{"formula": "orthorhombic CrTiO3(OH)", "sg": "No. 26", "xc": "r2SCAN+U", "calculated Eg (direct) [eV]": 2.44}